{"compound": "Rb2K4SbBi", "space_group": "P-6m2, #187", "method": "PET-OMat-S (machine-learned potential)", "Hill shear modulus [GPa]": 5.00, "Young's modulus E in the Hill approximation [GPa]": 12.78, "C11 [GPa]": 17.56, "C12 [GPa]": 9.50, "C13 [GPa]": 2.04, "C33 [GPa]": 24.12}
{"compound": "InGa4P5", "space_group": "R3m", "method": "HSE06 hybrid DFT", "volume [Å3/atom]": 21.4}
{"compound": "Sr3SeTe2", "space_group": "Immm", "method": "r2SCAN meta-GGA", "enthalpy of formation [eV/atom]": -2.13}
{"compound": "ordered W0.5Mo0.5GeSi(110)", "space_group": "P4/mmm, #123", "system": "4.6-Å-thick slab", "method": "r2SCAN meta-GGA", "average nearest-neighbor distance [angstrom]": 2.567, "distance between the top and bottom atomic planes of the slab [angstrom]": 2.703, "minimum interatomic distance [angstrom]": 2.503}